Simulation summary

At the r2SCAN level, tetragonal CoNiGe2 (space group P4/mmm) shows a total magnetic moment per atom of 0.23 Bohr magnetons per atom.
At the PBE level, cubic KVF3 (space group Pm-3m) (constrained to the KMgF3 lattice) shows a total magnetic moment per atom of 0.60 Bohr magnetons per atom.
According to PBEsol, trigonal AgNi (space group P-3m1) (remark: doubtful) has a total magnetic moment per atom of 0.27 Bohr magnetons per atom.
According to MS2, cubic ZrNiGe (space group F-43m) (constrained to the TiNiGe lattice) has a total magnetic moment per atom of 0.00 Bohr magnetons per atom.
At the BLYP level, Cr3Si-type V3Co (constrained to the V3Ir lattice) shows a total magnetic moment per atom of 0.00 Bohr magnetons per atom.
According to WC, tetragonal AgIr (space group P4/mmm) has a total magnetic moment per atom of 0.00 Bohr magnetons per atom.
At the LDA (VWN) level, TiIrCoAl (space group P4mm) (remark: doubtful) shows a total magnetic moment per atom of 0.00 Bohr magnetons per atom.
At the PBEsol level, VSe (space group P63/mmc) (remark: not the ground state) shows a total magnetic moment per atom of 1.01 Bohr magnetons per atom.
According to PBEsol, MoAu3 (space group Fm-3m) (remark: not the ground state) has a total magnetic moment per atom of 0.15 Bohr magnetons per atom.
According to PBEsol, cubic Hf3VN4 (space group Pm-3m) (remark: not the ground state) has a total magnetic moment per atom of 0.22 Bohr magnetons per atom.
At the PBEsol level, cubic Ni3InN (space group Pm-3m) (constrained to the Ni3CdN lattice) shows a total magnetic moment per atom of 0.00 Bohr magnetons per atom.
At the r2SCAN level, hexagonal Ni3O (space group P6_322) shows a total magnetic moment per atom of 0.73 Bohr magnetons per atom.
According to WC, tetragonal NbCo2Al (space group P4/mmm) (constrained to the NbRu2Al lattice) has a total magnetic moment per atom of 0.52 Bohr magnetons per atom. In experiments on unstrained NbCo2Al (Fm-3m), the saturation moment per atom is 0.338 μB (at 4.2 or 5 K).
At the MS2 level, TiBr2 (space group Fm-3m) shows a total magnetic moment per atom of 0.67 Bohr magnetons per atom.
According to SCAN, orthorhombic TiPt2 (space group Cmmm) (constrained to the TiAl2 lattice) has a total magnetic moment per atom of 0.20 Bohr magnetons per atom.
According to PBE, hexagonal TiGa2 (space group P6/mmm) (remark: doubtful) has a total magnetic moment per atom of 0.11 Bohr magnetons per atom.